Crystal  Space group  Case  Method  Result
tetragonal LaRhAl5  P4/mmm  neutral La vacancy, 28-atom supercell  r2SCAN  density of states N(E) averaged over approximately EF ± 0.4 eV 0.336 states/eV per atom
Ti2PSb  P63/mmc  Sn substituting for Sb, 1 in 8  r2SCAN  density of states N(E) averaged over approximately EF ± 0.4 eV 0.515 states/eV per atom
cubic TiMn2  Fd-3m  neutral He interstitial, 24-atom supercell  PBEsol  density of states N(E) averaged over approximately EF ± 0.4 eV 1.303 states/eV per atom; total magnetization of the cell 0.000 μB; largest single-site spin moment (m_max) 0.000 μB
cubic Ba2ScSnO6  Fm-3m  Hf incorporated on the Sn sublattice, on 1 of 4 sublattice sites  r2SCAN+SOC  density of states N(E) averaged over approximately EF ± 0.4 eV 0.721 states/eV per atom